{"formula": "LaYAu2Bi4", "sg": "P4mm", "xc": "r2SCAN+rVV10", "La 5d orbital occupancy per atom": 2.3, "mean energy of the filled lanthanum 5d states measured from the Fermi level [eV]": -2.53, "La 4f orbital occupancy per atom": 0.2, "mean energy of the filled lanthanum 4f states measured from the Fermi level [eV]": -1.49, "Y 4d orbital occupancy per atom": 2.1, "mean energy of the filled yttrium 4d states measured from the Fermi level [eV]": -2.67}
{"formula": "Ni₈RhS₈", "sg": "Fm3̄m", "xc": "r²SCAN", "Ni 3d orbital occupancy per atom": 8.7, "mean energy of the filled nickel 3d states measured from the Fermi level [eV]": -2.51, "Rh 4d orbital occupancy per atom": 8.0, "mean energy of the filled rhodium 4d states measured from the Fermi level [eV]": -3.32, "S 3p orbital occupancy per atom": 4.6, "mean energy of the filled sulfur 3p states measured from the Fermi level [eV]": -5.34}
{"formula": "Sc₅Rh", "sg": "C2/m", "xc": "r²SCAN", "Sc 3d orbital occupancy per atom": 1.8, "mean energy of the filled scandium 3d states measured from the Fermi level [eV]": -1.22, "Rh 4d orbital occupancy per atom": 8.4, "mean energy of the filled rhodium 4d states measured from the Fermi level [eV]": -2.94}
{"formula": "Sr₈In₂Ga", "sg": "C2/m", "xc": "r²SCAN", "Ga 4p orbital occupancy per atom": 3.6, "mean energy of the filled gallium 4p states measured from the Fermi level [eV]": -0.92}
{"formula": "La₂Ir₄CuGe₃", "sg": "P4̄m2", "xc": "r²SCAN", "Cu 3d orbital occupancy per atom": 9.7, "mean energy of the filled copper 3d states measured from the Fermi level [eV]": -2.95, "Ge 4s orbital occupancy per atom": 1.4, "mean energy of the filled germanium 4s states measured from the Fermi level [eV]": -9.53, "Ge 4p orbital occupancy per atom": 2.8, "mean energy of the filled germanium 4p states measured from the Fermi level [eV]": -4.08}
{"formula": "Y6RhGa2", "sg": "P-62m", "xc": "r²SCAN", "Ga 4p orbital occupancy per atom": 2.6, "mean energy of the filled gallium 4p states measured from the Fermi level [eV]": -1.42}
{"formula": "Ba₂NiPt₆Si", "sg": "R3̄m", "xc": "r²SCAN", "Ba 5p orbital occupancy per atom": 6.0, "mean energy of the filled barium 5p states measured from the Fermi level [eV]": -13.14, "Ni 3d orbital occupancy per atom": 8.9, "mean energy of the filled nickel 3d states measured from the Fermi level [eV]": -1.60, "Pt 5d orbital occupancy per atom": 9.1, "mean energy of the filled platinum 5d states measured from the Fermi level [eV]": -2.99}
{"formula": "ScHf₃P₄", "sg": "P2/c", "xc": "r²SCAN", "Sc 3d orbital occupancy per atom": 1.9, "mean energy of the filled scandium 3d states measured from the Fermi level [eV]": -3.49, "Hf 5d orbital occupancy per atom": 3.1, "P 3p orbital occupancy per atom": 3.9, "mean energy of the filled phosphorus 3p states measured from the Fermi level [eV]": -4.27}
{"formula": "CuCrGeS₄", "sg": "Imma", "xc": "r²SCAN", "Cu 3d orbital occupancy per atom": 9.7, "barycentre of the filled part of the Cu 3d band referenced to the valence band edge E_v [eV]": -1.98, "Cr 3d orbital occupancy per atom": 4.7, "barycentre of the filled part of the Cr 3d band referenced to the valence band edge E_v [eV]": -2.51, "Ge 4s orbital occupancy per atom": 1.3, "barycentre of the filled part of the Ge 4s band referenced to the valence band edge E_v [eV]": -9.51}
{"formula": "La₃Ag₂Ga₃", "sg": "Cmcm", "xc": "r²SCAN", "La 5d orbital occupancy per atom": 2.1, "mean energy of the filled lanthanum 5d states measured from the Fermi level [eV]": -1.86, "La 4f orbital occupancy per atom": 0.1, "mean energy of the filled lanthanum 4f states measured from the Fermi level [eV]": -1.24, "Ag 4d orbital occupancy per atom": 9.7, "mean energy of the filled silver 4d states measured from the Fermi level [eV]": -5.09}
{"formula": "CaCoC", "sg": "P1̄", "xc": "r²SCAN", "Co 3d orbital occupancy per atom": 7.8, "mean energy of the filled cobalt 3d states measured from the Fermi level [eV]": -2.67, "C 2p orbital occupancy per atom": 3.6, "mean energy of the filled carbon 2p states measured from the Fermi level [eV]": -4.38}
{"formula": "La₂Ag₃ZnAl₄", "sg": "P4̄m2", "xc": "r²SCAN", "La 5d orbital occupancy per atom": 2.3, "mean energy of the filled lanthanum 5d states measured from the Fermi level [eV]": -1.91, "La 4f orbital occupancy per atom": 0.1, "mean energy of the filled lanthanum 4f states measured from the Fermi level [eV]": -1.55, "Ag 4d orbital occupancy per atom": 9.7, "mean energy of the filled silver 4d states measured from the Fermi level [eV]": -5.53}
{"formula": "KCeON", "sg": "R3m", "xc": "r²SCAN", "O 2p orbital occupancy per atom": 4.8, "barycentre of the filled part of the O 2p band referenced to the valence band edge E_v [eV]": -2.42, "N 2p orbital occupancy per atom": 3.9, "barycentre of the filled part of the N 2p band referenced to the valence band edge E_v [eV]": -0.69}
{"formula": "UB2C", "sg": "R-3m", "xc": "r²SCAN", "U 6d orbital occupancy per atom": 2.3, "mean energy of the filled uranium 6d states measured from the Fermi level [eV]": -4.31, "U 5f orbital occupancy per atom": 2.9, "mean energy of the filled uranium 5f states measured from the Fermi level [eV]": -0.90, "B 2p orbital occupancy per atom": 2.3, "mean energy of the filled boron 2p states measured from the Fermi level [eV]": -4.80}
{"formula": "Ba₂Pd₆PtSi", "sg": "C2/m", "xc": "r²SCAN", "Ba 5p orbital occupancy per atom": 6.0, "mean energy of the filled barium 5p states measured from the Fermi level [eV]": -13.10, "Pd 4d orbital occupancy per atom": 9.4, "mean energy of the filled palladium 4d states measured from the Fermi level [eV]": -2.57, "Pt 5d orbital occupancy per atom": 9.2, "mean energy of the filled platinum 5d states measured from the Fermi level [eV]": -2.27}
{"formula": "La₂Ti₂SiO₉", "sg": "C2/m", "xc": "r²SCAN", "La 5d orbital occupancy per atom": 1.1, "barycentre of the filled part of the La 5d band referenced to the valence band edge E_v [eV]": -2.29, "La 4f orbital occupancy per atom": 0.2, "barycentre of the filled part of the La 4f band referenced to the valence band edge E_v [eV]": -1.31, "Ti 3d orbital occupancy per atom": 1.9, "barycentre of the filled part of the Ti 3d band referenced to the valence band edge E_v [eV]": -2.95}
{"formula": "ZrTiCu₄", "sg": "P4/mmm", "xc": "r²SCAN", "Zr 4d orbital occupancy per atom": 3.3, "mean energy of the filled zirconium 4d states measured from the Fermi level [eV]": -2.40, "Ti 3d orbital occupancy per atom": 3.0, "mean energy of the filled titanium 3d states measured from the Fermi level [eV]": -2.17, "Cu 3d orbital occupancy per atom": 9.7, "mean energy of the filled copper 3d states measured from the Fermi level [eV]": -3.67}
{"formula": "Mg₂AlSbO₆", "sg": "R3", "xc": "r²SCAN", "O 2p orbital occupancy per atom": 5.2, "barycentre of the filled part of the O 2p band referenced to the valence band edge E_v [eV]": -1.99}
{"formula": "Eu₂P₃O₁₀", "sg": "Cm", "xc": "r²SCAN", "Eu 5d orbital occupancy per atom": 0.9, "mean energy of the filled europium 5d states measured from the Fermi level [eV]": -5.56, "Eu 4f orbital occupancy per atom": 6.5, "mean energy of the filled europium 4f states measured from the Fermi level [eV]": -0.71, "P 3p orbital occupancy per atom": 1.0, "mean energy of the filled phosphorus 3p states measured from the Fermi level [eV]": -7.28}
{"formula": "Mg₆Ag₂In", "sg": "Immm", "xc": "r²SCAN", "Ag 4d orbital occupancy per atom": 9.9, "mean energy of the filled silver 4d states measured from the Fermi level [eV]": -5.66, "In 5s orbital occupancy per atom": 1.7, "mean energy of the filled indium 5s states measured from the Fermi level [eV]": -5.92, "In 5p orbital occupancy per atom": 3.7, "mean energy of the filled indium 5p states measured from the Fermi level [eV]": -2.64}
{"formula": "KPbMnBr₅", "sg": "C2/c", "xc": "r2SCAN+U+rVV10", "K 3p orbital occupancy per atom": 6.0, "barycentre of the filled part of the K 3p band referenced to the valence band edge E_v [eV]": -12.58, "Pb 6s orbital occupancy per atom": 2.0, "barycentre of the filled part of the Pb 6s band referenced to the valence band edge E_v [eV]": -6.42, "Pb 6p orbital occupancy per atom": 1.4, "Mn 3d orbital occupancy per atom": 5.2}
{"formula": "Pb₃MgTa₂O₉", "sg": "P3̄m1", "xc": "r²SCAN", "O 2p orbital occupancy per atom": 5.0, "barycentre of the filled part of the O 2p band referenced to the valence band edge E_v [eV]": -2.25}
{"formula": "Lu(NH₃)Br₃", "sg": "P1̄", "xc": "r2SCAN+rVV10", "Lu 5d orbital occupancy per atom": 1.4, "barycentre of the filled part of the Lu 5d band referenced to the valence band edge E_v [eV]": -1.92, "Lu 4f orbital occupancy per atom": 14, "barycentre of the filled part of the Lu 4f band referenced to the valence band edge E_v [eV]": -3.31, "N 2p orbital occupancy per atom": 4.3, "barycentre of the filled part of the N 2p band referenced to the valence band edge E_v [eV]": -5.04}
{"formula": "Nb₆MnSn", "sg": "Pm3̄", "xc": "r²SCAN", "Nb 4d orbital occupancy per atom": 4.3, "mean energy of the filled niobium 4d states measured from the Fermi level [eV]": -1.98, "Mn 3d orbital occupancy per atom": 5.5, "mean energy of the filled manganese 3d states measured from the Fermi level [eV]": -2.82, "Sn 5s orbital occupancy per atom": 1.2, "mean energy of the filled tin 5s states measured from the Fermi level [eV]": -8.64}
{"formula": "Mo4MnSiB2", "sg": "I4/mcm", "xc": "r²SCAN", "B 2p orbital occupancy per atom": 2.5, "mean energy of the filled boron 2p states measured from the Fermi level [eV]": -4.43}
{"formula": "BaLuFe₄O₇", "sg": "P2₁", "xc": "r2SCAN+U", "Ba 5p orbital occupancy per atom": 5.9, "barycentre of the filled part of the Ba 5p band referenced to the valence band edge E_v [eV]": -12.61, "Lu 5d orbital occupancy per atom": 1.2, "barycentre of the filled part of the Lu 5d band referenced to the valence band edge E_v [eV]": -4.39, "Lu 4f orbital occupancy per atom": 14, "barycentre of the filled part of the Lu 4f band referenced to the valence band edge E_v [eV]": -3.22}
{"formula": "Ti₁₀BBi₆", "sg": "P3̄1m", "xc": "r²SCAN", "Bi 6p orbital occupancy per atom": 3.7, "mean energy of the filled bismuth 6p states measured from the Fermi level [eV]": -3.91}
{"formula": "Mg₂Pd₄AuTe", "sg": "R3̄m", "xc": "r²SCAN", "Te 5p orbital occupancy per atom": 4.3, "mean energy of the filled tellurium 5p states measured from the Fermi level [eV]": -5.00}
{"formula": "As₂S₃O₁₂", "sg": "P2₁/c", "xc": "r2SCAN+rVV10", "As 4s orbital occupancy per atom": 1.6, "barycentre of the filled part of the As 4s band referenced to the valence band edge E_v [eV]": -6.95, "As 4p orbital occupancy per atom": 1.6, "barycentre of the filled part of the As 4p band referenced to the valence band edge E_v [eV]": -4.36, "S 3p orbital occupancy per atom": 1.3, "barycentre of the filled part of the S 3p band referenced to the valence band edge E_v [eV]": -6.04}
{"formula": "TlCaRhF6", "sg": "Imma", "xc": "r²SCAN", "F 2p orbital occupancy per atom": 5.6, "barycentre of the filled part of the F 2p band referenced to the valence band edge E_v [eV]": -4.25}
{"formula": "Ca₄AcO(BO₃)₃", "sg": "Cm", "xc": "r²SCAN", "Ac 6d orbital occupancy per atom": 1.1, "barycentre of the filled part of the Ac 6d band referenced to the valence band edge E_v [eV]": -2.33, "Ac 5f orbital occupancy per atom": 0.5, "barycentre of the filled part of the Ac 5f band referenced to the valence band edge E_v [eV]": -1.82, "B 2p orbital occupancy per atom": 1.1, "barycentre of the filled part of the B 2p band referenced to the valence band edge E_v [eV]": -4.16}
{"formula": "Co₄Pt", "sg": "I4/m", "xc": "r²SCAN", "Co 3d orbital occupancy per atom": 7.7, "mean energy of the filled cobalt 3d states measured from the Fermi level [eV]": -2.89, "Pt 5d orbital occupancy per atom": 9.0, "mean energy of the filled platinum 5d states measured from the Fermi level [eV]": -4.25}